Simulation summary

Within HISS, the oxygen vacancy with an added hydrogen atom near the interface of monoclinic HfO2(001) deposited on amorphous SiO2 (interface 2, 0.5 Å deep in the monoclinic HfO2) (remark: one site in one model; includes a wider rearrangement of the stack; the passivant doesn't stay bonded at the defect; its depth differs with its charge; not checked against measurements) is found to have an E_bind of H (isolated-atom reference, positive = stable against loss of the atom), same charge +2 with and without the atom of 2.29 eV and a binding energy (positive if bound) relative to a free H atom (Fermi level at the VBM of monoclinic HfO2) of 6.02 eV.

a C vacancy with added H near the interface of nitrided SiO2 on the polar faces of 4H-SiC (d = 3.8 Å into 4H-SiC, interface 1, 4H-SiC (0001) (Si face)/nitrided SiO2) was studied in HISS (remark: one site in one model; the passivant doesn't stay bonded at the defect; the defect moves or rebonds away from this site; not checked against measurements), where its E_bind of H (isolated-atom reference, positive = stable against loss of the atom), same charge -1 with and without the atom equals 2.73 eV, its E_bind of H (isolated-atom reference, positive = stable against loss of the atom), same charge -2 with and without the atom equals 1.91 eV and its H binding energy relative to the gas-phase atom (positive when bound, electron chemical potential at the 4H-SiC CBM) equals 1.91 eV.